## CaAu5GaGe (Imm2)
r²SCAN+SOC results
remark: doubtful: it includes the strain energy of another functional's geometry
energy of mixing from CaAu5Ga2 and CaAu5Ge2 in the Immm structure: -0.474 meV/atom